Q: What does r²SCAN give for tetragonal AlPtO4 in I41md?
A: The Pt RMS displacement per axis at 298 K is 0.043 Å, the Al RMS displacement per axis at 298 K is 0.059 Å and the O RMS displacement per axis at 298 K is 0.064 Å.

Q: What does r²SCAN+U+rVV10 give for saltonseaite (K3NaMnCl6) in R-3c (at 300 K)?
A: The median mean free path (MFP) of heat-conducting phonons is 9.0 nm, the median group velocity of heat-carrying phonons is 2.2 km/s and the κ-weighted median phonon relaxation time is 3.5 ps.